DFT results

a Mo_Al substitutional defect at the Σ3 (112)[1-10] symmetric tilt GB in Al3Sc (L1_2) (one impurity atom per 1.64 nm²) was studied in DFT-r2SCAN (remark: not checked against measurements; the solute relaxes over 1 Å off that site), where its minimum segregation energy over all sites, relative to a substitutional site in bulk Al3Sc (negative if bound) equals -0.82 eV.
Ru_Al at the Al3Sc(111)/α-quartz SiO2(0001) coincidence interface with O-terminated SiO2 (area per solute 0.87 nm², supercell with 3:4 surface cells, rotation angle 30°, in-plane strains in SiO2 of 1.7% and 1.7%) was studied in DFT-PBEsol (remark: not checked against measurements; an idealized interface, with no sites tried inside the SiO2; the partner has distorted; a lower structure may exist; the solute relaxes over 1 Å off that site), where its minimum segregation energy over all sites, relative to a substitutional site in bulk Al3Sc (negative if bound) equals -0.21 eV.
Within DFT-r2SCAN, Al-site Ru at the commensurate Al3Sc(111)/TaN(0001) heterointerface, with TaN in the WC structure type and N-terminated (area per solute 0.87 nm², supercell with 1:4 surface cells, rotation angle 0°, in-plane strains in TaN of -1.6% and -1.6%) (remark: not checked against measurements; an idealized interface, with no sites tried inside the TaN) is found to have a minimum segregation energy over all sites, relative to a substitutional site in bulk Al3Sc (negative if bound) of -0.22 eV.